{"formula": "CdPoO3", "sg": "Pna21", "xc": "DFT-PBEsol", "ρ [g/cc]": 8.65}
{"formula": "MgPd2", "sg": "Immm", "xc": "DFT-r2SCAN", "ρ [g/cc]": 8.48, "cohesive energy Ec [eV/atom]": 3.82, "density of states at the Fermi level [per eV per atom]": 0.33}
{"formula": "Li2AuF5", "sg": "C2/c", "xc": "DFT-r2SCAN", "ρ [g/cc]": 4.42, "ΔE vs. competing phases [meV per atom]": 84, "cohesive energy Ec [eV/atom]": 3.52}
{"formula": "LiMgCuSi", "sg": "F-43m", "xc": "DFT-PBE", "ρ [g/cc]": 3.54, "cohesive energy Ec [eV/atom]": 2.93, "density of states at the Fermi level [per eV per atom]": 0.11}
{"formula": "KI3", "sg": "Pnma", "xc": "r2SCAN+rVV10", "ρ [g/cc]": 4.29, "ΔE vs. competing phases [meV per atom]": -14, "cohesive energy Ec [eV/atom]": 2.19}
{"formula": "ScTi6Cl16", "sg": "P-3m1", "xc": "r2SCAN+rVV10", "ρ [g/cc]": 3.08, "ΔE vs. competing phases [meV per atom]": 37, "cohesive energy Ec [eV/atom]": 4.36, "density of states at the Fermi level [per eV per atom]": 0.27}
{"formula": "BaMgBiI", "sg": "P-3m1", "xc": "r2SCAN+rVV10", "ρ [g/cc]": 5.18, "cohesive energy Ec [eV/atom]": 3.24}
{"formula": "KMnF4", "sg": "R-3", "xc": "r2SCAN+U", "ρ [g/cc]": 3.10}
{"formula": "Ca2Pt2Ag", "sg": "Immm", "xc": "DFT-r2SCAN", "ρ [g/cc]": 8.90, "cohesive energy Ec [eV/atom]": 4.50, "density of states at the Fermi level [per eV per atom]": 0.31}
{"formula": "epsilon-Cu3Sn", "sg": "Pmmn", "case": "no spin", "xc": "DFT-r2SCAN", "ρ [g/cc]": 9.16, "cohesive energy Ec [eV/atom]": 3.70, "density of states at the Fermi level [per eV per atom]": 0.26, "measured": "Cu3Sn (orthorhombic Cu3Ti type, Pmmn): density 8.9 g/cm³"}
{"formula": "Cs2CoMoCl6", "sg": "P2/c", "xc": "r2SCAN+U+rVV10", "ρ [g/cc]": 3.76, "ΔE vs. competing phases [meV per atom]": 86}
{"formula": "ZrNi3", "sg": "Pm-3m", "case": "no spin", "xc": "DFT-r2SCAN", "ρ [g/cc]": 8.64, "cohesive energy Ec [eV/atom]": 5.31, "density of states at the Fermi level [per eV per atom]": 0.365, "measured": "ZrNi3 (P63/mmc): density 8.3 g/cm³"}